{"formula": "amorphous InGaZnO4 with 6.9 OH per nm²", "case": "F atom (in F5W; bonded to W; accepting an H bond from O; one of 4 alike) of the adsorbed product of the step O-H* + WF6 → O-WF5* + HF, coverage 0.86 per nm²", "xc": "HSE06 ΔSCF on r2SCAN+rVV10 geometries", "remark": "not checked against measurements; one small patch, and a learned potential made the glass; the surface is metastable, as it has a lower form; the product may have lower forms", "core-level F 1s binding-energy shift (relative to F bonded to W in gaseous WF6) [eV]": -3.41}
{"formula": "α-quartz SiO2", "sg": "P3_221, #154", "case": "F_O–Al_Si pair, charge 0, atom: F with 1 Si at 1.66 Å and 1 Al at 1.89 Å, part of the defect", "xc": "PBEsol ΔSCF on r2SCAN geometries", "remark": "such values missed their lab check, which had only other elements", "core-level F 1s binding-energy shift (relative to F on O's site at charge +1) [eV]": -1.62}
{"formula": "fully oxygen-covered TiN(111), with the O adatoms extending the N sublattice and a third of them carrying H", "case": "F atom (bonded to Ti of the surface; one of 2 alike) of reacted XeF2 (split into Xe (with no bond to the surface) and 2 × F (on Ti)), surface concentration Γ = 1.08 nm⁻²", "xc": "RPBE ΔSCF on r2SCAN+rVV10 geometries", "remark": "not checked against measurements; an idealized termination; other products may be lower", "core-level F 1s binding-energy shift (relative to F bonded to Xe in gaseous XeF2, after adding the adsorbate-free surface's work function) [eV]": -3.28}
{"formula": "TiO2(001) (anatase, hydroxylated, terminal OH at 4.7 nm⁻²)", "case": "F atom (bonded to 2 Ti of the surface) of reacted MoF6 (split into F5MoO (with O from the slab, on Ti) and F (on Ti)), surface concentration Γ = 0.78 nm⁻²", "xc": "r2SCAN ΔSCF on r2SCAN+rVV10 geometries", "remark": "not checked against measurements; the real surface's full reconstruction is left out; other products may be lower", "core-level F 1s binding-energy shift (relative to F bonded to Mo in gaseous MoF6) [eV]": -2.76, "initial-state part of the F 1s shift (relative to F bonded to Mo in gaseous MoF6) [eV]": -1.48, "final-state (screening) part of the F 1s shift (relative to F bonded to Mo in gaseous MoF6) [eV]": -1.28}
{"formula": "(NH2 + H)/AlN(10-10) (one Al-NH2 bond per top Al, one N-H bond per top N)", "case": "F atom (no bond to the surface; accepting 3 H bonds from N) of reacted HF (split into F (with no bond to the surface) and H (on N)), surface concentration Γ = 1.08 nm⁻²", "xc": "HSE06 ΔSCF on r2SCAN+rVV10 geometries", "remark": "not checked against measurements; other products may be lower", "core-level F 1s binding-energy shift (relative to F bonded to H in gaseous HF) [eV]": -7.65}
{"formula": "a-Al2O3 (7.2 OH/nm²)", "case": "F atom (bonded to Al of the surface) of intact adsorbed SF4, surface concentration Γ = 0.90 nm⁻²", "xc": "r2SCAN ΔSCF on r2SCAN+rVV10 geometries", "remark": "not checked against measurements; one small patch, and a learned potential made the glass; the surface is metastable, as it has a lower form; partly dissociated, with a bond stretched by over 18%; at best metastable, as a reacted form is lower", "core-level F 1s binding-energy shift (relative to F bonded to S in gaseous SF4, 1.66 Å from its heavy neighbour) [eV]": -2.16, "initial-state part of the F 1s shift (relative to F bonded to S in gaseous SF4, 1.66 Å from its heavy neighbour) [eV]": -0.87, "final-state (screening) part of the F 1s shift (relative to F bonded to S in gaseous SF4, 1.66 Å from its heavy neighbour) [eV]": -1.29}
{"formula": "clean Cu(111) surface", "case": "F atom (bonded to Hf, and to Cu of the surface; one of 2 alike) of intact adsorbed HfF4, surface concentration Γ = 1.14 nm⁻²", "xc": "PBEsol ΔSCF on r2SCAN+rVV10 geometries", "remark": "not checked against measurements", "core-level F 1s binding-energy shift (relative to F bonded to Hf in gaseous HfF4, after adding the adsorbate-free surface's work function) [eV]": -3.55}
{"formula": "clean Co(0001) surface", "case": "F atom (in F5Mo; bonded to Mo, and to 2 Co of the surface; one of 2 alike) of the adsorbed product of the step MoF6 → MoF5* + F*, surface concentration Γ = 1.19 nm⁻²", "xc": "r2SCAN ΔSCF on r2SCAN+rVV10 geometries", "remark": "not checked against measurements; the product may have lower forms", "core-level F 1s binding-energy shift (relative to F bonded to Mo in gaseous MoF6, after adding the adsorbate-free surface's work function) [eV]": -4.33, "initial-state part of the F 1s shift (relative to F bonded to Mo in gaseous MoF6, after adding the adsorbate-free surface's work function) [eV]": -1.57, "final-state (screening) part of the F 1s shift (relative to F bonded to Mo in gaseous MoF6, after adding the adsorbate-free surface's work function) [eV]": -2.76}
{"formula": "structurally distorted (100)-oriented cubic TaN with a bare surface", "case": "F atom (bonded to Ta of the surface; F-surface Ta 1.91 Å; one of 2 alike) of reacted NF3 (split into N (on Ta) and 3 × F (on Ta)), surface concentration Γ = 0.65 nm⁻²", "xc": "PBEsol ΔSCF on r2SCAN+rVV10 geometries", "remark": "not checked against measurements; the thin slab distorts; the surface is metastable, as it has a lower form; the slab is probably too thin, so it may be 0.4 eV off; other products may be lower", "core-level F 1s binding-energy shift (relative to F bonded to N in gaseous NF3, after adding the adsorbate-free surface's work function) [eV]": -7.16}
{"formula": "clean Mo(110) surface", "case": "F atom (bonded to Mo, and to Mo of the surface; F-Mo 1.96 Å, F-surface Mo 2.23 Å; one of 2 alike) of intact adsorbed MoF6, surface concentration Γ = 0.89 nm⁻²", "xc": "r2SCAN ΔSCF on r2SCAN+rVV10 geometries", "remark": "not checked against measurements; at best metastable, as a reacted form is lower", "core-level F 1s binding-energy shift (relative to F bonded to Mo in gaseous MoF6, after adding the adsorbate-free surface's work function) [eV]": -3.55, "initial-state part of the F 1s shift (relative to F bonded to Mo in gaseous MoF6, after adding the adsorbate-free surface's work function) [eV]": -0.94, "final-state (screening) part of the F 1s shift (relative to F bonded to Mo in gaseous MoF6, after adding the adsorbate-free surface's work function) [eV]": -2.61}
{"formula": "Ir(111) slab with a p(2×2) array of O adatoms in threefold fcc positions (¼ monolayer)", "case": "F atom (bonded to Ir of the surface; F-surface Ir 2.00 Å; one of 2 alike) of reacted NF3 (split into NO (with O from the slab, with no bond to the surface) and 3 × F (on Ir)), surface concentration Γ = 0.98 nm⁻²", "xc": "PBEsol ΔSCF on r2SCAN+rVV10 geometries", "remark": "not checked against measurements; other products may be lower", "core-level F 1s binding-energy shift (relative to F bonded to N in gaseous NF3, after adding the adsorbate-free surface's work function) [eV]": -6.52}
{"formula": "clean NiAl(110) surface", "case": "F atom (bonded to 2 Al of the surface) of reacted ClF3 (split into Cl (on Al and Ni) and 3 × F (on Al)), surface concentration Γ = 1.08 nm⁻²", "xc": "r2SCAN ΔSCF on r2SCAN+rVV10 geometries", "remark": "not checked against measurements; other products may be lower", "core-level F 1s binding-energy shift (relative to F bonded to Cl in gaseous ClF3, the mean over its unlike such atoms, after adding the adsorbate-free surface's work function) [eV]": -3.00, "initial-state part of the F 1s shift (relative to F bonded to Cl in gaseous ClF3, the mean over its unlike such atoms, after adding the adsorbate-free surface's work function) [eV]": -0.87, "final-state (screening) part of the F 1s shift (relative to F bonded to Cl in gaseous ClF3, the mean over its unlike such atoms, after adding the adsorbate-free surface's work function) [eV]": -2.13}
{"formula": "clean Rh(111) surface", "case": "F atom (in F5Mo; bonded to Mo) of the adsorbed product of the step MoF6 → MoF5* + F*, surface concentration Γ = 1.01 nm⁻²", "xc": "RPBE ΔSCF on r2SCAN+rVV10 geometries", "remark": "not checked against measurements; the product may have lower forms", "core-level F 1s binding-energy shift (relative to F bonded to Mo in gaseous MoF6, after adding the adsorbate-free surface's work function) [eV]": -4.00}
{"formula": "hydroxylated m-ZrO2(-111) slab with 4.5 bridge-bonded OH per nm² of surface", "case": "F atom (in C2F3O2; bonded to C; one of 3 alike) of the adsorbed product of the step OH* + CF3COOH → O2CCF3* + H2O, surface concentration Γ = 0.75 nm⁻²", "xc": "HSE06 ΔSCF on r2SCAN+rVV10 geometries", "remark": "not checked against measurements; the product may have lower forms", "core-level F 1s binding-energy shift (relative to F bonded to C in gaseous CF3COOH) [eV]": -1.45}
{"formula": "pristine C54 TiSi2(001)", "case": "F atom (bonded to C; F-C 1.34 Å; one of 2 alike) of intact adsorbed hexafluoroacetylacetone (enol), surface concentration Γ = 0.64 nm⁻²", "xc": "RPBE ΔSCF on r2SCAN+rVV10 geometries", "remark": "not checked against measurements; the thin slab distorts; the surface is metastable, as it has a lower form", "core-level F 1s binding-energy shift (relative to F bonded to C in gaseous Hhfac, 1.34 Å from its heavy neighbour, after adding the adsorbate-free surface's work function) [eV]": -2.01}
{"formula": "β-Si3N4(0001) surface with 6.0 NH2 and 6.0 NH groups per nm²", "case": "F atom (bonded to Si; F-Si 1.65 Å; one of 2 alike) of intact adsorbed SiF4, surface concentration Γ = 0.67 nm⁻²", "xc": "r2SCAN ΔSCF on r2SCAN+rVV10 geometries", "remark": "not checked against measurements", "core-level F 1s binding-energy shift (relative to F bonded to Si in gaseous SiF4) [eV]": -5.04, "initial-state part of the F 1s shift (relative to F bonded to Si in gaseous SiF4) [eV]": -3.34, "final-state (screening) part of the F 1s shift (relative to F bonded to Si in gaseous SiF4) [eV]": -1.70}
{"formula": "bare Ru(0001)", "case": "F atom (bonded to 3 Ru of the surface; one of 3 alike) of the adsorbed product of the step WF4* → WF3* + F* (earlier: WF6 dissociates at its bond to F, then the fragment gives F to the face), coverage 0.99 per nm²", "xc": "RPBE ΔSCF on r2SCAN+rVV10 geometries", "remark": "not checked against measurements; the product may have lower forms", "core-level F 1s binding-energy shift (relative to F bonded to W in gaseous WF6, after adding the adsorbate-free surface's work function) [eV]": -5.08}
{"formula": "diamond cubic Si", "sg": "Fd-3m", "case": "C on Si's site next to interstitial F, charge +1, atom: F with 2 Si at 1.74 to 1.79 Å, part of the defect", "xc": "r2SCAN ΔSCF", "remark": "such values missed their lab check, which had only other elements; one k-point can split like atoms by about 0.3 eV", "core-level F 1s binding-energy shift (relative to interstitial F at charge +1) [eV]": 0.03, "initial-state part of the F 1s shift (relative to interstitial F at charge +1) [eV]": 0.07, "final-state (screening) part of the F 1s shift (relative to interstitial F at charge +1) [eV]": -0.04}
{"formula": "bare NiSi(010), in the setting Pnma, whose b is the shortest axis", "case": "F atom (bonded to Si of the surface) of reacted WF6 (split into F5W (on Si) and F (on Si)), coverage 0.89 per nm²", "xc": "PBEsol ΔSCF on r2SCAN+rVV10 geometries", "remark": "not checked against measurements; the thin slab distorts; the surface is metastable, as it has a lower form; other products may be lower", "core-level F 1s binding-energy shift (relative to F bonded to W in gaseous WF6, after adding the adsorbate-free surface's work function) [eV]": -3.60}
{"formula": "monoclinic HfO2", "case": "V_O–F_O pair, charge -1, on the O site with 4 Hf at 2.14 to 2.25 Å and the O site with 3 Hf at 2.04 to 2.14 Å, atom: F with 3 Hf at 2.11 to 2.25 Å and 4 O at 2.52 to 2.73 Å, part of the defect", "xc": "HSE06 ΔSCF on r2SCAN geometries", "remark": "such values missed their lab check, which had only other elements", "core-level F 1s binding-energy shift (relative to F on O's site at charge +1) [eV]": -0.85}
{"formula": "HfZrO4", "sg": "Pc, #7", "case": "V_Hf–F_O pair, polar orthorhombic phase, Hf and Zr in alternate (001) planes, charge -3, on the O site with 2 Hf at 2.04 to 2.13 Å and 1 Zr at 2.17 Å, atom: F with 1 Hf at 2.14 Å, 1 Zr at 2.16 Å and 3 O at 2.46 to 2.76 Å, part of the defect", "xc": "HSE06 ΔSCF on r2SCAN geometries", "remark": "such values missed their lab check, which had only other elements", "core-level F 1s binding-energy shift (relative to F on O's site at charge +1) [eV]": -1.83}
{"formula": "(111)-oriented CoSi2 with a bare surface ending in the atomic planes Si, Co, Si", "case": "F atom (bonded to Si of the surface) of reacted WF6 (split into F5W (on Co and Si) and F (on Si)), surface concentration Γ = 0.91 nm⁻²", "xc": "PBEsol ΔSCF on r2SCAN+rVV10 geometries", "remark": "not checked against measurements; other products may be lower", "core-level F 1s binding-energy shift (relative to F bonded to W in gaseous WF6, after adding the adsorbate-free surface's work function) [eV]": -3.58}
{"formula": "hydroxylated wurtzite ZnO(0001) (5.6 bridging OH/nm²)", "case": "F atom (in C2F3O2; bonded to C; one of 3 alike) of the adsorbed product of the step OH* + CF3COOH → O2CCF3* + H2O, surface concentration Γ = 0.92 nm⁻²", "xc": "PBEsol ΔSCF on r2SCAN+rVV10 geometries", "remark": "not checked against measurements; the slab has an unscreened polarization field; the product may have lower forms", "core-level F 1s binding-energy shift (relative to F bonded to C in gaseous CF3COOH) [eV]": -2.57}
{"formula": "clean W(110) surface", "case": "F atom (bonded to W of the surface; one of 2 alike) of reacted SF6 (split into FS (on W) and 5 × F (on W)), surface concentration Γ = 0.88 nm⁻²", "xc": "PBEsol ΔSCF on r2SCAN+rVV10 geometries", "remark": "not checked against measurements; other products may be lower", "core-level F 1s binding-energy shift (relative to F bonded to S in gaseous SF6, after adding the adsorbate-free surface's work function) [eV]": -6.23}
{"formula": "wurtzite GaN", "case": "F_N–As_N pair, charge +2, atom: F with 4 Ga at 2.14 to 2.28 Å, part of the defect", "xc": "PBEsol ΔSCF on r2SCAN geometries", "remark": "such values missed their lab check, which had only other elements", "core-level F 1s binding-energy shift (relative to F on N's site at charge +2) [eV]": -0.15}
{"formula": "4H-SiC", "sg": "P6_3mc, #186", "case": "V_C–F_C pair, 4H polytype, charge +3, on the C site with 4 Si at 1.89 Å and the C site with 4 Si at 1.88 to 1.90 Å, atom: F with 3 Si at 1.83 to 2.28 Å, part of the defect", "xc": "HSE06 ΔSCF on r2SCAN geometries", "remark": "such values missed their lab check, which had only other elements", "core-level F 1s binding-energy shift (relative to F on C's site at charge +1) [eV]": 0.84}